At the detailed balance with unit sticking on RPBE//rev-vdW-DF2 level, AlBr3 adsorbed on Mo(111) (remark: the same calculation in rev-vdW-DF2 missed its lab check on binding energies; some starts fell apart, so it may be short-lived) shows a base-10 logarithm of the desorption rate constant in s⁻¹ at 200 °C of -14.9, a base-10 logarithm of the desorption rate constant in s⁻¹ at 300 °C of -9.4 and a base-10 logarithm of the desorption rate constant in s⁻¹ at 400 °C of -5.5.
According to detailed balance with unit sticking on optB88-vdW//rev-vdW-DF2, Ti(N(CH3)2)4 adsorbed on Si-terminated C49-TiSi2(021) (axes a < c < b) (remark: the same calculation in rev-vdW-DF2 missed its lab check on binding energies) has a base-10 logarithm of the desorption rate constant in s⁻¹ at 200 °C of 5.8, a base-10 logarithm of the desorption rate constant in s⁻¹ at 300 °C of 8.8 and a base-10 logarithm of the desorption rate constant in s⁻¹ at 400 °C of 11.0.
According to detailed balance with unit sticking on optB88-vdW//rev-vdW-DF2, MoO2Cl2 adsorbed on Mo/Si-terminated tetragonal MoSi2(110) (remark: the same calculation in rev-vdW-DF2 missed its lab check on binding energies) has a base-10 logarithm of the desorption rate constant in s⁻¹ at 200 °C of -20.5, a base-10 logarithm of the desorption rate constant in s⁻¹ at 300 °C of -13.7 and a base-10 logarithm of the desorption rate constant in s⁻¹ at 400 °C of -9.0.
At the detailed balance with unit sticking on RPBE//rev-vdW-DF2 level, Co(CO)4 adsorbed on Al/Co-terminated CoAl(110) (remark: the same calculation in rev-vdW-DF2 missed its lab check on binding energies; some starts fell apart, so it may be short-lived) shows a base-10 logarithm of the desorption rate constant in s⁻¹ at 200 °C of -6.3, a base-10 logarithm of the desorption rate constant in s⁻¹ at 300 °C of -2.0 and a base-10 logarithm of the desorption rate constant in s⁻¹ at 400 °C of 1.0.